Simulation summary

compound; case; theory; remark; stable charge state at the VBM of 4H-SiC [e]; lowest-formation-energy charge state at the 4H-SiC conduction band minimum [e]
an O vacancy near the interface of SiO2 on the polar faces of 4H-SiC (model 3); 5.2 Å into the amorphous SiO2 from interface 2, the C face, (000-1), of 4H-SiC against SiO2, at a site bonded to 2 Si; DFT-r2SCAN; "one site in one model; shallow levels aren't counted"; 2; 0.00